Computed values

HCOOH adsorbate on Rh(111)
functional: r²SCAN+rVV10//rev-vdW-DF2
remark: the same calculation in rev-vdW-DF2 missed its lab check on binding energies; some starts fell apart, so it may be short-lived; the slab's lower magnetic state isn't used
harmonic free energy of adsorption at 10 Pa (200 °C): 0.26 eV
harmonic free energy of adsorption at 10 Pa (300 °C): 0.51 eV
harmonic free energy of adsorption at 10 Pa (400 °C): 0.75 eV